Computed values

At the PET-MAD-S 1.6 (machine-learned potential) level, SrCa<sub>3</sub>Mg<sub>8</sub> (P3m1) shows a formation energy of -0.1 eV per atom.

According to r²SCAN+D3(BJ)-ATM, ZrS<sub>2</sub> (Pnma) has a formation energy of -1.8 eV per atom. In experiments on ZrS2 (P-3m1), the formation enthalpy is -135.3 kcal/mol, or -1.956 eV/atom (298 K).

According to PBE, YScTa2O8 (P2) (remark: doubtful: it includes the strain energy of another functional's geometry) has a formation energy of -3.2 eV per atom.

According to PET-MAD-S 1.6+D3(BJ) (machine-learned potential), Ga<sub>3</sub>AlN<sub>2</sub>P<sub>2</sub> (Cm) has a formation energy of -0.5 eV per atom.

At the revTPSS level, TiWAlSn<sub>3</sub> (Cc) (remark: doubtful: it includes the strain energy of another functional's geometry) shows a formation energy of -0.1 eV per atom.

According to PBEsol, OsSe<sub>2</sub> (Pa-3) has a formation energy of -0.2 eV per atom. When it is measured, the formation enthalpy is -0.415 eV/atom (298 K).

At the PET-OMat-S (machine-learned potential) level, In<sub>4</sub>GaP<sub>2</sub>As<sub>3</sub> (Imm2) shows a formation energy of -0.2 eV per atom.

According to PBE, InGa5Al2Se8 (P3m1) (remark: doubtful: it includes the strain energy of another functional's geometry) has a formation energy of -0.6 eV per atom.

According to PBEsol, Sr<sub>2</sub>Pd<sub>3</sub>AuGe<sub>4</sub> (C222) has a formation energy of -0.7 eV per atom.

According to PBEsol, IrNi<sub>2</sub>Pt<sub>2</sub>Al<sub>5</sub> (Cm) has a formation energy of -0.8 eV per atom.

At the r2SCAN level, Al<sub>3</sub>PAs<sub>2</sub> (I-4m2) (remark: doubtful: it includes the strain energy of another functional's geometry) shows a formation energy of -0.7 eV per atom.

At the r2SCAN level, a sheet of Ge4SSe3 (Pmc21) (1 layer) (remark: doubtful: it includes the strain energy of another functional's geometry) shows a formation energy of -0.1 eV per atom.